1. germanium (100) surface in the 2×1 reconstruction with one hydrogen atom at each end of every dimer, etch step (*Ge)2(*GeH)Ge(NH2) + H2O(g) → (*Ge)2Ge(NH2)(OH) + *GeH2 (H2O breaking the Ge-Ge dimer bond), simulation cell of 1.28 nm²: r2SCAN+rVV10 (remark: its k-points omit Γ, so the gap may be too wide) vacuum-referenced highest occupied eigenvalue of the slab prior to the step -4.74 eV, pre-reaction lowest unoccupied energy level of the slab with respect to vacuum -3.35 eV
2. α-cristobalite SiO<sub>2</sub>(101) surface with 4.9 single silanol groups/nm², reaction O-SnMe3* + H2O → O-SnMe2(OH)* + CH4 (co-reactant's ligand exchange; following O-H* + SnMe4 → O-SnMe3* + CH4; the grafted Sn is bonded to one O of the surface), in-plane supercell area of 1.63 nm²: r2SCAN+rVV10 highest occupied level of the slab relative to the vacuum level after the reaction and removal of any gaseous product -7.26 eV, position of the reacted slab's lowest empty electronic state relative to E<sub>vac</sub> after release of any product gas -1.25 eV, outward dipole moment change Δμ per cell after the reaction step, relative to the surface before it, excluding any gas-phase product 0.13 e Å
3. amorphous Si<sub>3</sub>N<sub>4</sub> substrate covered with NH<sub>2</sub> at 4.3 per nm² and NH at 4.3 per nm², etch step (*N)2(*NH)SiF + HF(g) → (*N)(*NH)SiF2 + *NH (HF breaking the Si-N back bond (to *N)), central Si with r(Si–F) = 1.61 Å and r(Si–N) = 1.70, 1.78, 1.82 Å before reaction, scissile bond 1.78 Å, A<sub>cell</sub> = 1.16 nm²: r2SCAN+rVV10 (remark: one patch of a glass that a learned potential made; one site of one small amorphous model; the surface is metastable, as it has a lower form) vacuum-referenced highest occupied eigenvalue of the slab prior to the step -4.75 eV, pre-reaction lowest unoccupied energy level of the slab with respect to vacuum -0.89 eV
4. silicon (100) surface in the 2×1 reconstruction with one hydrogen atom at each end of every dimer, etch step (*Si)2(*SiH)SiH + H2O2(g) → (*Si)(*SiH)SiH(OH) + *Si(OH) (H2O2 breaking the Si-Si back bond; biaxially strained by -2%), simulation cell of 1.14 nm²: r2SCAN+rVV10 (remark: its k-points omit Γ, so the gap may be too wide) vacuum-referenced highest occupied eigenvalue of the slab prior to the step -5.05 eV, pre-reaction lowest unoccupied energy level of the slab with respect to vacuum -3.39 eV, highest occupied energy level of the slab relative to vacuum after the reaction step and removal of any gaseous product -4.89 eV, position of the slab's lowest empty electronic level after the step and loss of any gaseous product (vacuum level set to zero) -3.23 eV